DFT results

a mean-field microkinetic model on rev-vdW-DF2 (worse than guessing on published processes) run on Rh growth on Rh(211) by thermal ALD, half-cycle A: Rh(CH₂CHCH₂)(CO)₂, half-cycle B: O₃, doses: 10 Pa for 2 s then 100 Pa for 10 s, with 5 s purges (remark: this model missed its lab check; every site acts as a step edge in the model; the precursor already loosens a ligand as it lands; the model has no sink for the precursor's carbon, so any that stays limits growth; saturation is unsure, as dense layers rebuild the surface; self-limited growth) finished: net Rh GPC at 200 °C = 3.7 atoms/nm², net Rh GPC at 300 °C = 12 atoms/nm², net Rh GPC at 400 °C = 8.9 atoms/nm²